## InNbO<sub>4</sub> (indium orthoniobate) [C2/c]
PBEsol results
ΔH<sub>f</sub>: -2.29 eV atom⁻¹

## BiSnAu [F-43m]
PET-OMat-S (machine-learned potential) results
remark: doubtful: it includes the strain energy of another functional's geometry
ΔH<sub>f</sub>: -0.07 eV atom⁻¹

## SnHg<sub>2</sub>SiAs<sub>4</sub> [I-42m]
HSE06 results
remark: doubtful: it includes the strain energy of another functional's geometry
ΔH<sub>f</sub>: -0.03 eV atom⁻¹

## SnCd3STe3 [P3m1]
N12 results
ΔH<sub>f</sub>: -0.33 eV atom⁻¹

## ZrW<sub>2</sub>S<sub>2</sub>Se<sub>4</sub> [P3m1]
rev-vdW-DF2 results
ΔH<sub>f</sub>: -0.80 eV atom⁻¹

## Mg2Co3Ga [R-3m]
SevenNet-l3i5 (machine-learned potential) results
ΔH<sub>f</sub>: -0.14 eV atom⁻¹

## CuPt<sub>4</sub>CoRu<sub>2</sub> [P4/mmm]
PBEsol results
ΔH<sub>f</sub>: 0.08 eV atom⁻¹

## B<sub>4</sub>P<sub>2</sub>NSb [P3m1]
r2SCAN results
ΔH<sub>f</sub>: 0.14 eV atom⁻¹